Simulation summary

compound  space group  case  theory  remark  formation energy E_f [eV]
HfGeTe  P4/nmm, no. 129  neutral Ge-site vacancy (V_Ge), Ge-rich limit  r²SCAN  -  1.79
BaLa2Te4  Pnma  neutral Ba vacancy, Ba-rich  r2SCAN+rVV10  -  6.11
Sr₂Ge₃O₈  C2/m, no. 12  neutral O-site vacancy (V_O), 8j, frac. coords. 0.09 0.22 0.88, μ_O at the O-rich limit  r²SCAN  Another defect let the crystal relax to a form that is 3 meV per atom lower, so the crystal is unstable at 0 K  3.84
Ag2AlBS4  I-4  neutral B vacancy, B-rich  r²SCAN  -  3.77